First-principles data

Compound	Case	Method	Remark	Result
titanium–cadmium neutral-atom pair in isolation	lowest-lying state found, unrestricted orbitals	scalar-relativistic r2SCAN	-	number of spin-up minus spin-down electrons with the atoms 0.3 Å apart 0.00; number of spin-up minus spin-down electrons with the atoms 0.35 Å apart 0.00; number of spin-up minus spin-down electrons with the atoms 0.4 Å apart 2; number of spin-up minus spin-down electrons with the atoms 0.45 Å apart 2; number of spin-up minus spin-down electrons with the atoms 0.5 Å apart 2; number of spin-up minus spin-down electrons with the atoms 0.6 Å apart 4
strontium–barium neutral-atom pair in isolation	lowest-lying state found, unrestricted orbitals	scalar-relativistic r2SCAN	spin-contaminated, so the true ground state's may differ	number of spin-up minus spin-down electrons with the atoms 3.25 Å apart 2; number of spin-up minus spin-down electrons with the atoms 3.5 Å apart 2; number of spin-up minus spin-down electrons with the atoms 3.75 Å apart 0.00